Simulation summary

When CpH adsorbed on Ir(211) is calculated with detailed balance with unit sticking on rev-vdW-DF2 (remark: this method missed its lab check on binding energies), the log₁₀ of the desorption rate coefficient in s⁻¹ at 200 °C is -16.3, the log₁₀ of the desorption rate coefficient in s⁻¹ at 300 °C is -10.3 and the log₁₀ of the desorption rate coefficient in s⁻¹ at 400 °C is -6.1.

We ran r²SCAN-D4//ωB97X-D3(BJ) on the gas-phase dissociation GeH2(py) → GeH2 + pyridine (py: pyridine) (remark: not checked against measurements) and found that its bond dissociation energy (BDE) at 0 K is 1.18 eV.

When an isolated 1.05 nm thick (110) slab of rhodium aluminide (RhAl) [Pm3̄m] (5 atomic layers thick, top surface covered by an ordered nitrogen overlayer at 8 atoms nm⁻², T = 300 K, current ∥ [001]) is calculated with PBEsol on rescaled r²SCAN geometries (remark: not checked against measurements; functionals differ widely on its moments), the ballistic conductance per unit width G/W is 8.42 G₀/nm, the ballistic conductance per unit cross-sectional area is 0.621 ×10¹⁵ S/m², the (G_bal/A)/(G_bal/A)_bulk is 1.29, the relative conductivity σ/σ_bulk (constant-τ approximation, same τ for both) is 0.935 and the ballistic conductance normalised by that of the bare film for the same transport direction is 0.922.

We ran DFT-PBEsol on antipolar orthorhombic (Pbca) Hf₀.₅Zr₀.₅O₂ doped with 12.5 cat.% Yb, charge-compensated by oxygen vacancies on 3.12% of the O sites (zero stress, one Hf₁₄Zr₁₄Yb₄O₆₂ special quasirandom structure (SQS)) (remark: not checked against measurements) and found that its E − E_Pca2_1 is -1.0 meV per formula unit.

We ran HSE06 on r²SCAN geometries on an In atom (bonded to 6 O; 2.03 Å from the defect) at an O vacancy (charge +2; the missing O was bonded to 3 In and 1 Ga; nearest metals In at 2.0 Å, In at 2.2 Å, Ga at 2.8 Å, In at 2.8 Å and In at 3.5 Å) in a-InGaZnO₄ obtained at a quenching rate of 270 K ps⁻¹ (remark: such values missed their lab check, which had only other elements; a learned potential made the glass; the structure isn't a minimum in HSE06; includes a lasting rearrangement of the glass) and found that its C_Q(¹¹⁵In) is -143 MHz.

When trisilylamine adsorbed on bare TiN(100) (coverage 0.86 per nm², reacted: its N on 1 Ti, 2 of its Si on 1 N, 4 of its H on 1 Ti, rearranged, and in the adsorbate 1 Si-H bond opened and 1 Si-H bond formed) is calculated with vdW-DF2 (remark: the same calculation in r2SCAN+rVV10 missed its lab check; other products may be lower), the energy change on reactive adsorption of the gas-phase molecule (negative if exothermic) is -0.87 eV.

We ran RPBE on r²SCAN+rVV10 geometries on one Ta atom on free-standing monolayer 1H-WS2 with two neighbouring S vacancies in the upper face (remark: not checked against measurements; from below, a trap on the path costs more to leave; the highest hop lies on one face, not in the crossing; assumes that the spin changes freely) and found that its activation energy for passing through the sheet from above, starting from the landing site is 4.29 eV and its through-sheet diffusion barrier from below, starting at the landing site is 1.05 eV.

When gaseous Bi(NMe2)2 (name: bis(dimethylamido)bismuth) is calculated with ωB97X-D3(BJ), the net Hirshfeld charge on the Bi atom is 0.34 e, the charge per NMe2 ligand (Hirshfeld) is -0.17 e, the spin population (Hirshfeld) of the bismuth atom is 0.79 and the Hirshfeld spin population per dimethylamido ligand is 0.10.

When the reaction HfCp(NMe2)3 → C11H22HfN3* + H* (by C-H scission; HfCp(NMe2)3 = (cyclopentadienyl)tris(dimethylamido)hafnium) at a full inhibitor layer of thiophene (bound by thiophene → C4H4S*; 2.5 per nm²), less one molecule per cell, on bare Ru(0001) (1.57 nm² cell) is calculated with optB88-vdW//r²SCAN+rVV10 (remark: not checked against measurements), the ETS − E(separated reactants) is -0.74 eV, the activation barrier from the adsorbed state is 0.48 eV, the transition-state destabilization by the inhibitor (positive if raised), inhibited minus uninhibited surface at their respective best sites is 1.44 eV and the reaction energy to the adsorbed products, relative to the separated reactants is -1.04 eV.

We ran LDA on r²SCAN geometries on the (111) ISF in boron nitride (BN) [F4̄3m] (10×10²⁰ h⁺/cm³ in the valence band) (remark: not checked against measurements) and found that its fault energy per unit area is 186 mJ/m².

When the reaction Hhfac* → hfac* + H* on Rh(111) (Hhfac: hexafluoroacetylacetone (enol), hfac: hexafluoroacetylacetonate) is calculated with r²SCAN+rVV10//rev-vdW-DF2 (remark: not checked against measurements; the slab's lower magnetic state isn't used), the reaction energy with each species adsorbed separately is -0.14 eV.

When a Zn atom (bonded to 4 O; 3.93 Å from the defect) (the higher in coupling of 2 such) at an O vacancy holding one H (charge +1; as H on metal; the missing O was bonded to 1 In and 3 Zn; nearest metals Zn at 1.9 Å, Zn at 1.9 Å, Zn at 2.5 Å, In at 2.7 Å and In at 3.3 Å) in amorphous In-Zn oxide (In:Zn = 1:3) is calculated with DFT-r2SCAN (remark: such values missed their lab check; a learned potential made the glass; the structure isn't a minimum in HSE06), the nuclear quadrupole coupling constant C_Q of ⁶⁷Zn is 19.2 MHz and the EFG asymmetry parameter η is 0.89.

We ran DFT-HSE06 on a dangling bond on an As atom bonded to one Al, one Ga and one In, near the interface of Al₂O₃ with As-terminated In₀.₅Ga₀.₅As(001) (in In₀.₅Ga₀.₅As, 0.8 Å from the lower As-terminated In₀.₅Ga₀.₅As(001)/Al₂O₃ interface (no. 2)) (remark: one site in one model; a metastable level; the carrier is trapped on other atoms nearby; this method failed its lab check on Si and SiC) and found that its E(0/-1) − EV, with EV of In₀.₅Ga₀.₅As is 0.28 eV.

When a substitutional Cu dopant in carbon (C) [Fd3̄m] (spin-polarized, total moment 2 μB at charge state +1 and 3 μB at charge state 0) is calculated with DD-r²SCAN (remark: the spin is unsure; such values missed their lab check), the structural relaxation energy of the q = +1 state from the atomic positions of the q = 0 state is 0.17 eV, the Huang-Rhys parameter for charge state +1, from the relaxed geometry of charge state 0 is 3.8, the effective harmonic phonon energy of the q = +1 potential energy curve in the +1/0 configuration coordinate diagram is 45 meV, the structural relaxation energy of the q = 0 state from the atomic positions of the q = +1 state is 0.17 eV, the Huang-Rhys parameter for charge state 0, from the relaxed geometry of charge state +1 is 3.8 and the effective harmonic phonon energy of the q = 0 potential energy curve in the +1/0 configuration coordinate diagram is 46 meV.

We ran DFT-r2SCAN on Pca2₁ ZrO₂ with 6.25% Ce on the cation sites (in-plane cell vectors of the polar phase's (001) plane scaled by 0% biaxial strain, own orientation of lowest energy, one special quasi-random Zr₃₀Ce₂O₆₄ cell) (remark: not checked against measurements) and found that its shortest lattice parameter of the pseudocubic cell is 5.098 Å, its intermediate pseudocubic lattice parameter is 5.125 Å and its longest edge of the pseudocubic cell is 5.305 Å.

When the aqueous cleavage of the Si-O bond of Si(OH)2(O⁻)-OSiH3 (a cluster model of SiO2 in an alkali) by water (3 further explicit waters, in pure water, associative path) is calculated with r²SCAN-D4/SMD//B3LYP-D4 (remark: this method missed its lab check), the Gibbs energy change ΔG for forming the prereaction complex from the separated reactants at 25 °C is -27.4 kJ mol⁻¹, the Gibbs energy of activation Δ‡G for TS1 measured from the isolated reactants (formation of the Si-O bond, 25 °C) is 25.0 kJ mol⁻¹, the ΔG(INT) vs. separated reactants (adduct, 25 °C) is 1.8 kJ mol⁻¹, the Gibbs free energy change ΔG on going from the separated reactants to the second TS (Si–O scission) at 25 °C is 21.0 kJ mol⁻¹ and the G_rel of the product complex (25 °C, reference: infinitely separated reactants) is -29.3 kJ mol⁻¹.